We ran RPBE on the (221) surface of Ta2TcB2 (Pnnm) and found that its DFT (RPBE) adsorption energy for N* is -1.99 eV. We ran r²SCAN+rVV10 on SrCa2GeI2 (Fddd) and found that its mean atomic volume is 34.6 A^3/atom. When NaPb2BiSe4 (C2/m) is calculated with r²SCAN+rVV10, the calculated bandgap energy is 0.86 eV. When MoGa6Al7Sb6As7S (R3) is calculated with r²SCAN+rVV10, the mean atomic volume is 25.3 A^3/atom.